Calculated properties

At the r²SCAN and r²SCAN+rVV10 level, tetragonal CdTl2GeTe4 (space group #121) shows a highest polar longitudinal frequency of 225 cm-1.
At the r2SCAN level, cubic RuMnTiSb (space group #216) (remark: signs depend on the cell's orientation) shows a piezoelectric stress coefficient (e14) of -0.21 C/m².